Crystal, Space group, System, Functional, p-orbital spin population in the atom's PAW sphere [electrons]
alpha-Al2O3, R-3c, "Y on Al's site next to Zn on Al's site, charge +1, spin 1, about C1 symmetry, nucleus: O with 4 Al at 1.88 to 2.04 Å, 2.45 Å from the atom with the most spin", HSE06 hybrid DFT, 0.131